DFT results

According to r²SCAN ΔSCF on HSE06 geometries, a Si atom (bonded to 1 H at 1.70 Å and 4 Si at 2.33 to 2.54 Å; bonded to the added H; 6.8 Å into the Si from the interface) at interstitial H (charge -1; 8.2 Å into the Si from the interface) in a stack of Si(110)–SiO₂ interface (remark: atoms' shifts narrowly missed their lab check; one small model of the interface; the frozen core made Si's shifts 12% too large in test molecules) has a Si 2p core-level shift relative to the same atom in the defect-free structure of -0.48 eV.
At the PBEsol ΔSCF on HSE06 geometries level, a Si atom (bonded to 4 C at 1.78 to 1.94 Å; 1.8 Å from the defect's centre; 1.3 Å into the 4H-SiC from the interface at the C face (000-1) of 4H-SiC) at a C dangling bond (backed by three Si) (charge -1; 0.8 Å into the 4H-SiC from the interface at the C face (000-1) of 4H-SiC) in a stack of SiO₂ on 4H-SiC(0001) and (000-1) (model 2) (remark: atoms' shifts narrowly missed their lab check; one small model of the interface; the frozen core made Si's shifts 12% too large in test molecules) shows a Si 2p XPS chemical shift from the mean binding energy in the defect-free 4H-SiC interior of -0.93 eV, an initial-state component of the Si 2p binding-energy shift, referenced to the average peak position inside pristine 4H-SiC of -1.04 eV and a final-state (FS) part of the silicon 2p photoemission line shift from the interior average of the 4H-SiC in the absence of the defect of 0.11 eV.